Simulation summary

r²SCAN+rVV10 predicts that orthorhombic RbLu₂F₇ (space group Imma, no. 74) has a density of 6.25 g cm⁻³, an energy relative to competing phases of 189 meV/atom and a cohesive energy of the solid of 5.64 eV per atom. r2SCAN meta-GGA predicts that cubic Fe₁₁Si₅ (space group Pm3̄m, no. 221) has a density of 7.39 g cm⁻³, a cohesive energy of the solid of 4.83 eV per atom and a DOS at the Fermi level of 0.53 per eV per atom. r2SCAN meta-GGA gives tetragonal Ba₂CuO₂(CO₃) (space group P4̄2₁m, no. 113) a net magnetization of 0.0 Bohr magnetons per atom. r2SCAN meta-GGA gives rhombohedral Ba₃NiPuO₆ (space group R3̄c, no. 167) a formation enthalpy of -2.7 eV per atom.